Calculated properties

a free-standing (001) film of 6 cation layers cut from tetragonal (P42/nmc) HfO2, indexed on a 3.6 × 3.6 × 5.2 Å cell, at -1.5% biaxial strain, bare by r²SCAN+rVV10 (remark: not checked against measurements) => cation Bader charge averaged over cation layer 1 on both sides (layer 1 = outermost) 2.58 e, cation Bader charge averaged over cation layer 2 on both sides (layer 1 = outermost) 2.65 e, cation Bader charge averaged over cation layer 3 on both sides (layer 1 = outermost) 2.65 e
a free-standing (101) film of 5 cation layers cut from tetragonal (P42/nmc) ZrO2, indexed on a 3.6 × 3.6 × 5.2 Å cell, with 4 H2O taken up on each face per 45 Å² cell by r²SCAN+rVV10 (remark: not checked against measurements) => cation Bader charge averaged over cation layer 1 on both sides (layer 1 = outermost) 2.69 e, cation Bader charge averaged over cation layer 2 on both sides (layer 1 = outermost) 2.69 e, cation Bader charge averaged over cation layer 3 on both sides (layer 1 = outermost) 2.69 e
a free-standing (101) film of 5 cation layers cut from tetragonal (P42/nmc) Hf0.5Zr0.5O2, indexed on a 3.6 × 3.6 × 5.2 Å cell, Hf and Zr in alternate planes, with 4 HF taken up on each face per 45 Å² cell by r²SCAN+rVV10 (remark: not checked against measurements; it may have no barrier to the lower form; sensitive to the arrangement of H; only metastable) => avg. cation Bader charge, cation layer no. 1 from higher-vacuum-level surface 2.70 e, avg. cation Bader charge, cation layer no. 2 from higher-vacuum-level surface 2.68 e, avg. cation Bader charge, cation layer no. 3 from higher-vacuum-level surface 2.68 e, avg. cation Bader charge, cation layer no. 4 from higher-vacuum-level surface 2.68 e, avg. cation Bader charge, cation layer no. 5 from higher-vacuum-level surface 2.70 e